{"formula": "Sc5S4", "sg": "P-3m1", "xc": "isotropic Eliashberg theory in PBEsol", "superconducting T_c within the isotropic approximation to Eliashberg theory [K]": 2.9}
{"formula": "Pd2CuAgH2", "sg": "Cmmm", "xc": "isotropic Eliashberg theory in PBEsol", "superconducting T_c within the isotropic approximation to Eliashberg theory [K]": 0.1}
{"formula": "tetragonal BaPdH2", "sg": "P4/mmm", "xc": "isotropic Eliashberg theory in PBEsol", "superconducting T_c within the isotropic approximation to Eliashberg theory [K]": 0.3}
{"formula": "LuAgPb", "sg": "P63mc", "xc": "isotropic Eliashberg theory in PBEsol", "superconducting T_c within the isotropic approximation to Eliashberg theory [K]": 0.0}
{"formula": "HgPo", "sg": "Fm-3m", "xc": "isotropic Eliashberg theory in PBEsol", "superconducting T_c within the isotropic approximation to Eliashberg theory [K]": 4.0}
{"formula": "cubic Rh3Sn", "sg": "Pm-3m", "xc": "isotropic Eliashberg theory in PBEsol", "superconducting T_c within the isotropic approximation to Eliashberg theory [K]": 1.8}
{"formula": "cubic LiMgPtAl", "sg": "F-43m", "xc": "isotropic Eliashberg theory in PBEsol", "superconducting T_c within the isotropic approximation to Eliashberg theory [K]": 0.0}
{"formula": "monoclinic ThBC", "sg": "C2/m", "xc": "isotropic Eliashberg theory in PBEsol", "superconducting T_c within the isotropic approximation to Eliashberg theory [K]": 4.2}